Computed values

At the HISS level, BaLa₂Co (P3̄m1) shows a calculated E_g of 0.00 eV.
At the GGA-PBEsol level, Al₂PAs (P2₁/m) shows a calculated E_g of 0.35 eV.
According to HISS, a (10-10) film of Hf6CuTe2 (about 13 Å thick (on the ordered crystal's own axes), with Ti for the outermost Hf) has a calculated E_g of 0.00 eV.
According to BEEF-vdW, the MnCuGa(112̄0) surface (P6̄m2) (t_film = 6.1 Å) has a calculated E_g of 0.00 eV.
According to HSE, the Cd₄ZnS₅(100) surface (Imm2) (t_film = 8.1 Å) has a calculated E_g of 2.80 eV.
According to DD-r²SCANH, Ba₃SiO₅ (P4̄3m) has a calculated E_g of 5.74 eV.
According to PBEsol+DMFT, the (010) surface of RuNi4 (Immm) (3.5 Å film) has a calculated E_g of 0.00 eV.
According to HSE, Fe₁₆InGa (C2/m) has a calculated E_g of 0.00 eV.
At the r²SCAN-L level, Mg3CuO4 (Pm-3m) shows a calculated E_g of 0.00 eV.
According to r²SCAN+rVV10, InGaBi₂ (I4̄2d) has a calculated E_g of 0.00 eV.
According to r²SCAN+SOC, the (010) surface of Hf2Ti3Ge4 (P21/c) (3.4 Å film) has a calculated E_g of 0.00 eV.
At the HSE level, the (110) surface of Ag5Al2 (I4/mmm) (10.8 Å film) shows a calculated E_g of 0.00 eV.